First-principles data

formula & theory & minimum adsorbate–surface C–Ru distance [angstrom] & minimum adsorbate–surface O–Ru distance [angstrom] & longest C-C bond length in the adsorbate [angstrom] & d_C–O of the adsorbed species [angstrom] \\
\hline
CCHCHCHCH(C)O* on Ru(10-11) & rev-vdW-DF2 & 2.04 & 2.00 & 1.56 & 1.42 \\